Simulation summary

crystal; functional; remark; result
CaZr0.75Ti0.25O3/YScO3 on CaZr0.75Ti0.25O3(001); a dielectric-dependent hybrid+SOC; this method failed a lab check: barrier for electrons; electron barrier from CaZr0.75Ti0.25O3 into YScO3 2.012 eV
junction between In0.6875Ga0.3125As0.8125P0.1875 and indium phosphide grown on InP(001); HSE06+SOC; -; "electron barrier from In0.6875Ga0.3125As0.8125P0.1875 into InP 0.322 eV; hole barrier from In0.6875Ga0.3125As0.8125P0.1875 into InP 0.402 eV; computed energy gap of In0.6875Ga0.3125As0.8125P0.1875 0.660 eV; computed energy gap of InP 1.384 eV"
junction between germanium and Al0.0625Ga0.9375As0.8125P0.1875 grown on Ge(110); HSE06+SOC; this method failed a lab check: barrier for electrons; electron barrier from Ge into Al0.0625Ga0.9375As0.8125P0.1875 0.106 eV
junction between Al0.1875Ga0.8125As0.0625P0.9375 and GaP0.375As0.625 grown on Al0.0625Ga0.9375P(001); HSE06+SOC; -; "electron barrier from Al0.1875Ga0.8125As0.0625P0.9375 into GaP0.375As0.625 0.095 eV; hole barrier from Al0.1875Ga0.8125As0.0625P0.9375 into GaP0.375As0.625 -0.548 eV; computed energy gap of Al0.1875Ga0.8125As0.0625P0.9375 2.175 eV; computed energy gap of GaP0.375As0.625 1.722 eV"
In0.0625Al0.9375P/GaAs0.8125P0.1875 on GaAs0.8125P0.1875(001); HSE06+SOC; -; "electron barrier from In0.0625Al0.9375P into GaAs0.8125P0.1875 0.400 eV; hole barrier from In0.0625Al0.9375P into GaAs0.8125P0.1875 -0.844 eV; computed energy gap of In0.0625Al0.9375P 1.999 eV; computed energy gap of GaAs0.8125P0.1875 1.554 eV"
junction between bismuth scandate and LaSc0.75Al0.25O3 grown on GdScO3(001); a dielectric-dependent hybrid+SOC; this method failed a lab check: barrier for electrons; electron barrier from BiScO3 into LaSc0.75Al0.25O3 1.820 eV
junction between InSb0.25As0.75 and Al0.9375In0.0625Sb grown on Al0.75Ga0.25Sb(001); HSE06+SOC; -; "electron barrier from InSb0.25As0.75 into Al0.9375In0.0625Sb 1.382 eV; hole barrier from InSb0.25As0.75 into Al0.9375In0.0625Sb 0.030 eV; computed energy gap of InSb0.25As0.75 0.057 eV; computed energy gap of Al0.9375In0.0625Sb 1.469 eV"
CdS0.875Se0.125/Hg0.5625Cd0.4375S on InP(001); HSE06+SOC; -; "electron barrier from CdS0.875Se0.125 into Hg0.5625Cd0.4375S -0.645 eV; hole barrier from CdS0.875Se0.125 into Hg0.5625Cd0.4375S -0.279 eV; computed energy gap of CdS0.875Se0.125 1.969 eV; computed energy gap of Hg0.5625Cd0.4375S 1.044 eV"
junction between Al0.0625Ga0.9375As0.9375Sb0.0625 and Ga0.875In0.125As grown on In0.25Ga0.75As(001); HSE06+SOC; -; "electron barrier from Al0.0625Ga0.9375As0.9375Sb0.0625 into Ga0.875In0.125As -0.140 eV; hole barrier from Al0.0625Ga0.9375As0.9375Sb0.0625 into Ga0.875In0.125As 0.052 eV; computed energy gap of Al0.0625Ga0.9375As0.9375Sb0.0625 1.018 eV; computed energy gap of Ga0.875In0.125As 0.929 eV"
junction between silver niobate and Ca0.5Ba0.5TiO3 grown on AgNbO3(001); a dielectric-dependent hybrid+SOC; this method failed a lab check: barrier for electrons; electron barrier from AgNbO3 into Ca0.5Ba0.5TiO3 0.570 eV
junction between In0.3125Al0.6875As0.25Sb0.75 and aluminum antimonide grown on AlSb(001); HSE06+SOC; -; "electron barrier from In0.3125Al0.6875As0.25Sb0.75 into AlSb 0.220 eV; hole barrier from In0.3125Al0.6875As0.25Sb0.75 into AlSb 0.063 eV; computed energy gap of In0.3125Al0.6875As0.25Sb0.75 1.260 eV; computed energy gap of AlSb 1.543 eV"
junction between zinc telluride and AlSb0.75As0.25 grown on GaSb(110); HSE06+SOC; this method failed a lab check: barrier for electrons; electron barrier from ZnTe into AlSb0.75As0.25 -0.174 eV
junction between cadmium telluride and Cd0.5Hg0.5Te grown on Cd0.5Hg0.5Te(001); HSE06+SOC; -; "electron barrier from CdTe into Cd0.5Hg0.5Te -0.588 eV; hole barrier from CdTe into Cd0.5Hg0.5Te -0.247 eV; computed energy gap of CdTe 1.262 eV; computed energy gap of Cd0.5Hg0.5Te 0.426 eV"
junction between magnesium selenide and In0.4375Al0.0625Ga0.5As grown on GaAs0.4375Sb0.5625(110); HSE06+SOC; this method failed a lab check: barrier for electrons; electron barrier from MgSe into In0.4375Al0.0625Ga0.5As -0.981 eV
junction between In0.4375Ga0.5625As0.4375P0.5625 and Ga0.625In0.375P grown on GaAs(110); HSE06+SOC; -; "electron barrier from In0.4375Ga0.5625As0.4375P0.5625 into Ga0.625In0.375P 0.192 eV; hole barrier from In0.4375Ga0.5625As0.4375P0.5625 into Ga0.625In0.375P 0.289 eV; computed energy gap of In0.4375Ga0.5625As0.4375P0.5625 1.453 eV; computed energy gap of Ga0.625In0.375P 1.935 eV"
junction between In0.625Al0.375As0.6875Sb0.3125 and Ga0.5625Al0.4375Sb grown on InAs(001); HSE06+SOC; -; "electron barrier from In0.625Al0.375As0.6875Sb0.3125 into Ga0.5625Al0.4375Sb 0.678 eV; hole barrier from In0.625Al0.375As0.6875Sb0.3125 into Ga0.5625Al0.4375Sb -0.332 eV; computed energy gap of In0.625Al0.375As0.6875Sb0.3125 0.767 eV; computed energy gap of Ga0.5625Al0.4375Sb 1.113 eV"